DFT results

HSE06@PBE gives WMoSe2Te2 in Cm, monoclinic a calculated band gap of 1.2 eV.